Simulation summary

We ran transition-state theory on optB88-vdW//r2SCAN+rVV10 on the reaction HfCp(NMe2)3 → Hf(C5H5)(NMe2)2* + NMe2* (HfCp(NMe2)3 = (cyclopentadienyl)tris(dimethylamido)hafnium) at a full inhibitor layer of hexanethiol (bound by HexSH → C6H13S* + ½ H2; 5.7 per nm²), less one molecule per cell, on pristine Ru(0001) (1.57 nm² cell, gas at 10 Pa) (remark: not checked against measurements; a structure isn't fully relaxed; from a constrained structure, not a true saddle; the inhibitors move aside, over an unknown barrier; with estimated vibrations) and found that its decadic logarithm of the rate coefficient in s⁻¹ for reaction out of the adsorbed state at 250 °C is -44.7.

We ran HISS on interstitial H near the pseudomorphic Al0.25Ga0.75N/GaN(0001) interface (2.7 Å into the GaN from interface 1, the Ga face, (0001), of GaN against Al0.25Ga0.75N, bonded to 1 N at charge +1, bonded to 3 Ga at charge -1) (remark: one site in one model; its depth differs with its charge; the same calculation in HSE06 missed its lab check) and found that its +1/-1 trap level above the GaN valence band edge is 3.36 eV.

When an O atom (bonded to 3 In and 1 Ga; 2.98 Å from the defect) at an O vacancy holding two H (charge 0; as two H on metals; the missing O was bonded to 2 In and 2 Zn; nearest metals Zn at 1.9 Å, In at 2.2 Å, Zn at 2.5 Å, In at 2.5 Å and Zn at 3.0 Å) in amorphous In-Ga-Zn oxide (In:Ga:Zn = 3:1:1) is calculated with LAK on r2SCAN geometries (remark: such values missed their lab check; a learned potential made the glass), the oxygen-17 quadrupolar coupling C_Q is -1.46 MHz.

When Pd adatom on free-standing 1H-WSe2 monolayer with a WSe_6 vacancy, one W removed with all six nearest Se is calculated with HSE06+rVV10 on r2SCAN+rVV10 geometries (remark: not checked against measurements; the empty opening is metastable; leaving the opening costs more), the penetration barrier through the sheet from the landing site is 0.04 eV and the barrier to cross the sheet from its most stable binding site is 0.05 eV.

When the V_N–C_N center in wurtzite AlN (space group No. 186) (charge +1, spin 1/2, about Cs symmetry, nucleus: Al with 4 N at 1.89 Å, 3.13 Å from the atom with the most spin) is calculated with HSE06 hybrid DFT (remark: the isotropic part lacks core polarization), the smallest-magnitude principal component of A(²⁷Al) is 8.13 MHz, the intermediate-magnitude principal component of A(²⁷Al) is 8.14 MHz and the ²⁷Al principal hyperfine constant Aii (largest in magnitude) is 9.21 MHz.

We ran HSE06 on r2SCAN geometries on interstitially incorporated Mg in amorphous SiO2 (mean over cells' lowest sites) (remark: not checked against measurements; a learned potential made the glass) and found that its charge-state transition level (0/+2) referenced to the VBM is 4.31 eV.

We ran RPBE on r2SCAN geometries on a recoiling O atom in Al2O3 (corundum structure, bonded to 4 Al, 190-atom cell at 0 K, kicked along [-0.77 -0.23 1 0.05], 53° from pointing at a bonded neighbour, on a line that passes 0.6 Å from the O atom 2.5 Å ahead, one trajectory after a recoil of 24.8 eV) (remark: not checked against measurements) and found that its maximum potential energy along the trajectory relative to the perfect crystal is 19.57 eV.

When the gas-phase dissociative ionization e⁻ + Rh(Me-amd)(CO) → Rh(CO) + Me-amd⁺ (rearranged) + 2 e⁻ (Me-amd: N,N'-dimethylacetamidinato) is calculated with B2GP-PLYP-D3(BJ)//ωB97X-D3(BJ) (remark: not checked against measurements), the minimum energy thermochemically required for the reaction at 0 K is 11.46 eV.

When Be-doped rock-salt MgO (1 Be replacing Mg in 16 formula units) ((111) film clamped to the lattice of NbN, space group Cm) is calculated with DFT (PBEsol) (remark: not checked against measurements), the elastic strain energy relative to the stress-free state is 72.3 meV per formula unit, the mean biaxial stress (negative if compressive) is 13.1 GPa and the imposed biaxial strain (positive values are tensile) is 4.40 %.

We ran PBE0-D3(BJ) on the gas-phase reaction Cu(dmap)2 + NH3 → Cu(NH2)(dmap) + Hdmap (dmap: 1-dimethylamino-2-propoxo) (remark: not checked against measurements; the saddle lies below the separated products; the barrier from the reactants' complex may be much higher) and found that its enthalpy of activation at 298 K (one step, relative to separated reactants) is 34.3 kJ mol⁻¹ and its activation entropy at 298 K and 1 bar for a single step, relative to separated reactants is -164 J/(mol K).

When the gas-phase dissociative ionization e⁻ + GeH2Br2 → GeH2Br⁺ + Br + 2 e⁻ is calculated with r2SCAN-D4//ωB97X-D3(BJ) (remark: not checked against measurements), the minimum energy thermochemically required for the reaction at 0 K is 11.39 eV.

We ran optB88-vdW//r2SCAN+rVV10 on benzotriazole adsorbed on bare Mo(110) (1.12 nm² cell) (remark: not checked against measurements) and found that its molecular adsorption energy (negative if bound) is -3.49 eV.

When the beta-Sn [010](101) STGB is calculated with DFT (PBEsol) (remark: the same calculation in r2SCAN missed its lab check; sensitive to the k-points), the γGB is 0.154 J/m².

We ran r2SCAN meta-GGA on a Zn atom (bonded to 4 O; 3.08 Å from the defect) at an O vacancy holding one H (charge -1; as H on metal; the missing O was bonded to 1 In, 1 Ga and 2 Zn; nearest metals Zn at 1.7 Å, Ga at 2.0 Å, Zn at 2.3 Å, In at 2.5 Å and Zn at 3.2 Å) in low-density amorphous InGaZnO4 (4.75 g/cm³) (remark: not checked against measurements; a learned potential made the glass; it may ionize in a larger cell; metals trap two of the electrons, and in HSE06 such forms are almost never as stable as charge +1; without the cell's charged background, about 0.2 eV higher per unit of positive charge; with the core hole its sign may differ) and found that its Zn 1s BE shift (initial state only) vs. mean Zn BE of the defect-free film is 0.38 eV and its defect-induced initial-state shift in the Zn 1s binding energy of the same atom is -0.22 eV.

When the point defect Pt_Mo in molybdenite (MoS2) (space group No. 194) is calculated with r2SCAN+rVV10 (remark: this charge state isn't settled), the Bader charge on Pt for defect charge state q = 0 is 0.21 e.

When the reaction Ta(CH3)2* → Ta(CH2)(CH3)* + H* on Al-terminated Al3Ta(110) is calculated with optB88-vdW//rev-vdW-DF2 (remark: the same calculation in rev-vdW-DF2 missed its lab check; the barrier may be too low, as DFT didn't follow the whole path), the forward activation barrier from the adsorbed reactant is 0.65 eV.

We ran B3LYP-D4/C-PCM on the second transition state in the aqueous cleavage of the Si-F bond of SiH2(SiH3)-F (a cluster model of silicon after a halogen's etch) by water (helped by HF) (3 further explicit waters, etchant at 1 mol/L, associative path; at this point: Si-F breaks and 2 H transfers) and found that its Si–F_LG distance (LG: leaving group) is 1.922 angstrom and its abs(ν_imag) is 434 cm-1.

When an In atom (bonded to 6 O; 4.00 Å from the defect) at an O vacancy holding one H (charge -1; as H on metal; the missing O was bonded to 3 In and 1 Zn; nearest metals In at 1.8 Å, In at 2.0 Å, Zn at 2.1 Å, In at 3.2 Å and In at 3.4 Å) in amorphous In-Zn-O with In:Zn = 2:1 is calculated with LAK on r2SCAN geometries (remark: such values missed their lab check, which had only other elements; a learned potential made the glass; it may ionize in a larger cell; metals trap two of the electrons, and in HSE06 such forms are almost never as stable as charge +1; includes a lasting rearrangement of the glass), the quadrupole coupling constant C_Q of ¹¹⁵In is -151 MHz.

We ran ωB97M-V//ωB97X-D3(BJ) on the formation of the SiH⁺/SiH3⁻ ion pair in electron collisions with free SiH3SiH molecules (remark: not checked against measurements) and found that its minimum energy thermochemically required for the reaction at 0 K is 8.96 eV.

When gaseous Ir(EtCp) (name: (ethylcyclopentadienyl)iridium) is calculated with ωB97M-V without VV10//ωB97X-D3(BJ) (remark: not checked against measurements), the mean static electronic polarisability is 19.2 Å³.

When an unsupported 6-cation-layer Hf0.5Zr0.5O2 (101) slab cleaved from the tetragonal P42/nmc phase (indexed on a 3.6 × 3.6 × 5.2 Å cell, Hf and Zr in alternate planes, bare, doped with 1 Si for Hf per 45 Å² cell, dopants in the outermost cation layer) is calculated with r2SCAN+rVV10 (remark: not checked against measurements; the doped film is only metastable), the Si solution energy E_sol (α-cristobalite as source, monoclinic HfO2 as by-product) is 0.657 eV per Si and the change in vacuum-level offset upon doping (face nearer the dopants minus far face) is 0.88 eV.

We ran r2SCAN meta-GGA on an In atom (bonded to 5 O; to 6 O without the defect; 2.52 Å from the defect) at interstitial H (charge +1; as a hydroxyl; nearest metals Zn at 2.5 Å, In at 2.5 Å, In at 2.7 Å, In at 2.7 Å and In at 2.8 Å) in amorphous In-Zn-O with In:Zn = 1:2 (remark: such values missed their lab check, which had only other elements; a learned potential made the glass) and found that its quadrupole coupling constant C_Q of ¹¹⁵In is 145 MHz and its quadrupole asymmetry parameter η is 0.60.

We ran PBE0-D3(BJ)//ωB97X-D3(BJ) on the gas-phase dissociative electron attachment e⁻ + Et2O → CH3CH2OCH2CH2 + H⁻ (parent molecule: diethyl ether) (remark: not checked against measurements) and found that its minimum energy thermochemically required for the reaction at 0 K is 3.59 eV.

We ran B2GP-PLYP-D3(BJ)//ωB97X-D3(BJ) on the gas-phase ion-pair formation e⁻ + ZnMe(CH2tBu) → Zn(CH2tBu)⁺ + CH3⁻ + e⁻ (remark: not checked against measurements) and found that its minimum energy thermochemically required for the reaction at 0 K is 9.74 eV.